Simulation summary

compound	space group	case	method	result
ThRu2B2	Fddd	(001) surface, 7.5 Å film	r2SCAN meta-GGA	density of states within about 0.2 eV of the Fermi level 0.551 states/eV per atom
SnSi2	#8	P-for-Si substitution (PSi) (site 6 of 8), 6.25% P	r2SCAN meta-GGA	density of states within about 0.4 eV of the Fermi level 0.138 states/eV per atom